At the DFT (r2SCAN) level, CrNaO4Ti (P21/m) shows a calculated direct band gap of 2.10 eV.

According to DFT (r2SCAN), Ir4Ni (I4/mmm) has an average volume per atom of 13.5 Å³ per atom.